Within PET-MAD-S 1.6 (machine-learned potential), AlInB4N6 (Cm) (remark: doubtful: the cell and its end members may not have kept one structure) is found to have an energy of mixing from AlB2N3 and InB2N3 in the Cm structure of 29.81 meV/atom.